DFT results

Task: estimate the vdW-DF-C09 result for SbVS4 in P63/mmc.
Answer: magnetic moment per atom 0.15 μB/atom

Task: estimate the DFT (PBE) result for InAs in P63/mmc.
Answer: bulk modulus B_0 59 GPa
As measured, InAs (cubic, F-43m) has a bulk modulus of 58 GPa.

Task: estimate the DFT (r2SCAN) result for ZrNb₃Mo₂C₃ in #156.
Answer: mass density 7.917 g/cm³, average nearest-neighbour interatomic distance 2.176 Å, lattice parameter a 3.132 Å, lattice parameter c 14.77 Å and average nearest-neighbor distance at the 3-coordinate Zr site 2.277 Å

Task: estimate the PW91 result for InGaAlP3 in Imm2.
Answer: harmonic average of the effective mass of holes over crystal directions 0.240 mₑ